formula & symmetry & system & functional & D(E) averaged from about 0.2 eV below to about 0.2 eV above EF [states/eV per atom] \\
\hline
ZrTiSi4 & P21/m & (010) surface, 7.3 Å film & optB88-vdW & 0.448 \\